Simulation summary

Task: estimate the DFT-PBE result for orthorhombic HoCoO3.
Answer: E_f -2.3 eV per atom

Task: estimate the OFR2 result for half-Heusler HfCoSb (space group F-43m).
Answer: E_f -0.7 eV per atom

Q: What does DFT-HSE06 give for ZrSi2 (space group Cmcm)?
A: The E_f is -0.7 eV per atom.
In experiments on it, the formation enthalpy is -159 kJ/mol (C49, 298 K).

Q: What does vdW-DF2 give for orthorhombic La3CuO2S3 (space group Pnma)?
A: The E_f is -2.6 eV per atom.

Q: What does revPBE+D3 give for aragonite-type PbCO3 (remark: D3 may have made this false)?
A: The E_f is -1.4 eV per atom.
Experimentally, it has a formation enthalpy of -167.2 kcal/mol (cerussite).

Q: What does LAK give for alpha-BiFeO3?
A: The E_f is -1.6 eV per atom.

Task: estimate the LAK result for Be4B (space group P4/nmm).
Answer: E_f 0.0 eV per atom
In the lab, it shows a formation enthalpy of -18.8 kcal/mol (298 K).

Q: What does DFT-HSE06 give for orthorhombic Pd3Si (space group Pnma)?
A: The E_f is -0.7 eV per atom.
In experiments on it, the formation enthalpy is -253 kJ/mol (298 K).